Crystal, Symmetry, Theory, Remark, Mixing energy relative to Bi2SnO5 and Bi2SiO5 in the Cmc21 structure [meV/atom]
ordered Bi2Sn0.5Si0.5O5, Cm, AM05, doubtful: it includes the strain energy of another functional's geometry, 14.93